Calculated properties

r²SCAN gives CePtSn in Pnma a lowest volume plasmon energy Ep of 12.99 eV and a hyperbolic window width of 0.00 eV.
r²SCAN gives ErNi2Ge2 in I4/mmm a lowest volume plasmon energy Ep of 16.42 eV.
r²SCAN predicts that Y3IrPtAgIn3 in P-6 has a lowest volume plasmon energy Ep of 11.88 eV and a hyperbolic window width of 0.00 eV.
r²SCAN predicts that tetragonal Mn3Co in I4/mmm has a lowest volume plasmon energy Ep of 14.53 eV and a hyperbolic window width of 0.00 eV.
r²SCAN gives orthorhombic Sr2LaGa4 in Immm a lowest volume plasmon energy Ep of 11.40 eV and a hyperbolic window width of 0.18 eV.
r²SCAN+rVV10 gives tetragonal BaCuSe2 in P4/nmm a lowest volume plasmon energy Ep of 12.36 eV and a hyperbolic window width of 0.26 eV.
r²SCAN gives hexagonal Nb4GaC3 in P63/mmc a lowest volume plasmon energy Ep of 18.10 eV and a hyperbolic window width of 0.00 eV.
r²SCAN gives orthorhombic LaPdAg2 in Cmcm a lowest volume plasmon energy Ep of 8.41 eV.
r²SCAN predicts that orthorhombic LuRhAl in Pnma has a lowest volume plasmon energy Ep of 15.07 eV and a hyperbolic window width of 0.00 eV.
r²SCAN gives tetragonal BaMg2AuGe in I4mm a lowest volume plasmon energy Ep of 9.58 eV.
r²SCAN predicts that NbReSi in P-62m has a lowest volume plasmon energy Ep of 22.25 eV and a hyperbolic window width of 0.00 eV.
r²SCAN predicts that tetragonal Ir3ZnAl2 in P4/mmm has a lowest volume plasmon energy Ep of 20.39 eV and a hyperbolic window width of 0.00 eV.
r²SCAN predicts that orthorhombic CoGe2 in Cmce has a lowest volume plasmon energy Ep of 19.26 eV and a hyperbolic window width of 0.00 eV.
r²SCAN predicts that hexagonal Mg3Au in P63cm has a lowest volume plasmon energy Ep of 9.90 eV.
r²SCAN predicts that orthorhombic Mg6NiCu5 in Immm has a lowest volume plasmon energy Ep of 12.57 eV.
r²SCAN predicts that HoRu3B2 in P6/mmm has a lowest volume plasmon energy Ep of 12.58 eV.